Calculated properties

- Sn at the Σ5 (310)[001] symmetric tilt grain boundary of Ir (fcc), 1.07 solute atoms per nm²: DFT (PBEsol) (remark: the same calculation in r2SCAN missed its lab check) segregation energy from its most stable site in bulk Ir (negative if bound) (most stable site) -1.25 eV